We ran LAK on r²SCAN geometries on an O atom (bonded to 2 In, 1 Ga and 1 Zn; 3.31 Å from the defect) at interstitial H (charge -1; as H on metal; nearest metals Zn at 1.6 Å, In at 1.8 Å, In at 3.4 Å, In at 3.4 Å and Zn at 3.4 Å) in a-InGaZnO4 model prepared by cooling at 3 K/ps (remark: such values missed their lab check; a learned potential made the glass; usually not the lowest form at this charge; includes a lasting rearrangement of the glass) and found that its quadrupole coupling C_Q of ¹⁷O is -0.98 MHz.
We ran transition-state theory on optB88-vdW//r²SCAN+rVV10 on the reaction APTES → C9H22NO3Si* + H* (by N-H scission, opening one of the surface's Si-O bonds; APTES = (3-aminopropyl)triethoxysilane) on methylated amorphous SiO2 (a model of SiOCH), with 2.8 Si-CH3 and 1.4 OH per nm² (1.45 nm² cell, gas at 10 Pa) (remark: r2SCAN+rVV10 missed its lab check on sticking probabilities; one patch of a glass that a learned potential made; the slab may have a lower form; with estimated vibrations) and found that its log10 of the rate constant of the reaction from the adsorbed state in s⁻¹ (250 °C) is -1.3.